Computed values

| formula | symmetry | functional | plasma frequency [eV] | rms Fermi velocity [×10⁵ m/s] | resistivity times mean free path [×10⁻¹⁶ Ω m²] | lowest plasma frequency [eV] | highest plasma frequency [eV] | resistivity times mean free path along best axis [×10⁻¹⁶ Ω m²] |
|---|---|---|---|---|---|---|---|---|
| orthorhombic BaCo$_{2}$Al$_{3}$ | Cmcm | DFT (r2SCAN) | 1.88 | 2.12 | 31.1 | 1.72 | 2.02 | 27.6 |
| orthorhombic Zr$_{4}$NiRu$_{3}$ | Pmmm | DFT (r2SCAN) | 3.78 | 5.03 | 18.5 | 2.82 | 4.31 | 14.6 |